First-principles data

Tb₅Ni₂Pb in I4/mcm
functional: r2SCAN meta-GGA
remark: 4f moments left out; the magnetic order is undecided
site magnetic moment (max.): 0.04 Bohr magnetons
magnetisation μ_0M: 0.03 T
spin polarization ratio at the Fermi energy (absolute value): 0.0 %
energetic preference for ferromagnetism over the lowest-lying alternative ordering: 2 meV per magnetic atom

Y₃MgNi₂Ag in Pmmn
functional: r2SCAN meta-GGA
density: 5.61 g cm⁻³
signed distance to the hull of all other phases (positive above): 45 meV per atom
E_coh: 4.04 eV atom⁻¹
DOS at the Fermi level: 0.69 per eV per atom